Simulation summary

[GGA-PBEsol] Fe5Co7 (space group P3m1), Co-site Ir (site 7 of 7), x_Ir = 4.76% (remark: doubtful): DOS near EF (about ±0.4 eV) = 1.376 states/eV per atom, spin polarisation near the Fermi level = -4.92 %, net spin magnetic moment per cell = 41.97 Bohr magnetons, maximum site-projected spin moment = 2.169 Bohr magnetons
[HSEsol] BaScP2O8 (space group P-3m1): DOS near EF (about ±0.4 eV) = 0.568 states/eV per atom
[HSE] Sr7CaSb2As2 (space group C2), middle one of the dopant pairs: DOS near EF (about ±0.4 eV) = 0.414 states/eV per atom
[HSE] AuCu4MgZn3 (space group Fmm2): DOS near EF (about ±0.4 eV) = 0.229 states/eV per atom, ΔH_mix relative to AuCu4Zn4 (I4/mmm) and AuCu4Mg4 (I4/mmm) = -9.000 meV/atom
[AM05] SrCa2Zn2 (space group P4/mbm), Zn-site Cd, 1 of 12 replaced: DOS near EF (about ±0.4 eV) = 0.790 states/eV per atom
[SOGGA] YAuAgGa (space group Imm2): DOS near EF (about ±0.4 eV) = 0.353 states/eV per atom
[DFT-LDA] Zr2PS2 (space group R-3m): DOS near EF (about ±0.4 eV) = 0.346 states/eV per atom
[GGA-PBEsol] Sc4SeS3 (space group Cmmm), Cl substituting for S (site 1 of 2), 1 in 12: DOS near EF (about ±0.4 eV) = 0.503 states/eV per atom
[TASK] Sr8In2P (space group P-1), neutral Sr vacancy defect (8-fold site), 33-site supercell: DOS near EF (about ±0.4 eV) = 0.674 states/eV per atom
[r²SCAN] Pt4PdCu7 (space group P-3m1): DOS near EF (about ±0.4 eV) = 0.396 states/eV per atom
[HSE] Mn2Ni5Si (space group Pbam), Mn-site Fe, 1 of 8 replaced: DOS near EF (about ±0.4 eV) = 0.209 states/eV per atom, spin polarisation near the Fermi level = 7.87 %, net spin magnetic moment per cell = 44.71 Bohr magnetons, maximum site-projected spin moment = 4.001 Bohr magnetons
[r²SCAN] CoPdNi10 (space group Imm2): DOS near EF (about ±0.4 eV) = 1.310 states/eV per atom, spin polarisation near the Fermi level = -77.15 %, maximum site-projected spin moment = 2.060 Bohr magnetons
[r2SCAN+rVV10] Co6Mg3AlSi2 (space group Immm): DOS near EF (about ±0.4 eV) = 0.289 states/eV per atom, ΔH_mix relative to Co2MgSi (Fm-3m) and Co2MgAl (Fm-3m) = -23.50 meV/atom
[GGA-PBEsol] HfRh4NiZn2 (space group P4/mmm), neutral Zn vacancy defect (site 2 of 2), 32-site supercell: DOS near EF (about ±0.4 eV) = 0.839 states/eV per atom, spin polarisation near the Fermi level = -17.84 %, net spin magnetic moment per cell = 7.35 Bohr magnetons, maximum site-projected spin moment = 0.906 Bohr magnetons
[r²SCAN] MnFeNi2 (space group P4/mmm), Ni-site Al, 1 of 16 replaced: DOS near EF (about ±0.4 eV) = 0.645 states/eV per atom, net spin magnetic moment per cell = 0.000 Bohr magnetons, maximum site-projected spin moment = 3.413 Bohr magnetons
[r²SCAN] V12AuSi3 (space group Pmmm), vanadium-site Mn (site 4 of 5), 1 of 24 replaced: DOS near EF (about ±0.4 eV) = 1.082 states/eV per atom
[HSE] Sc3BC3 (space group P4/mmm), neutral C vacancy defect (next to 6 Sc), 28-site supercell: DOS near EF (about ±0.4 eV) = 0.222 states/eV per atom
[PBEsol+SOC] LaPd4Hg (space group F-43m): DOS near EF (about ±0.4 eV) = 0.439 states/eV per atom
[MS-B86bl] CaCu2O3 (space group Pmmn), Ca-site Pd, 1 of 8 replaced: DOS near EF (about ±0.4 eV) = 0.308 states/eV per atom
[DFT-LDA] BaMgGe (space group P4/nmm): DOS near EF (about ±0.4 eV) = 0.191 states/eV per atom
[GFN1-xTB (tight binding)] TiMo3S6Se2 (space group Pmm2), neutral S vacancy defect (next to 2 Mo and 1 Ti), 24-site supercell (remark: doubtful: it relaxed to a cell whose proportions differ from the given one's by over 8%): DOS near EF (about ±0.4 eV) = 0.527 states/eV per atom
[r²SCAN] A15 Mo3Si (space group Pm-3n), Si-site Pt, 1 of 8 replaced: DOS near EF (about ±0.4 eV) = 0.482 states/eV per atom
[HSE] Ta15Ru (space group Pm-3m), neutral Ru-on-Ta antisite (site 4 of 4), 32-site supercell: DOS near EF (about ±0.4 eV) = 0.885 states/eV per atom
[GGA-PBEsol] C15 TaCr2, Ta-site Sn, 1 of 8 replaced: DOS near EF (about ±0.4 eV) = 0.918 states/eV per atom